DFT results

With DFT-PBEsol, we obtain for volume diffusion of zinc in molybdenum (remark: the same calculation in r2SCAN missed its lab check) a Zn_Mo–V_Mo pair migration barrier of 1.36 eV.